{"formula": "In2BP3", "sg": "I-4m2", "xc": "DFT (PBEsol)", "E_f [eV per atom]": 0.06}